* TlIrCl6 in F-43m: r2SCAN meta-GGA energy of formation -0.72 eV per atom
* MgPtTeO6 in P312: r²SCAN+rVV10 energy of formation -1.34 eV per atom
* CoSbS3 in Pnma: r²SCAN+rVV10 energy of formation -0.40 eV per atom
* Ni2MnS3 in P63/mcm: r2SCAN meta-GGA energy of formation -0.67 eV per atom
* Cs2Ac(N3)Te2 in P-3m1: r²SCAN+rVV10 energy of formation -0.99 eV per atom
* Ra2MgMoO6 in P-3m1: r²SCAN+rVV10 energy of formation -2.72 eV per atom
* CsRbSe in R-3: DFT (PBE) energy of formation -0.99 eV per atom
* Pd6BeTl2 in Fm-3m: r2SCAN meta-GGA energy of formation -0.31 eV per atom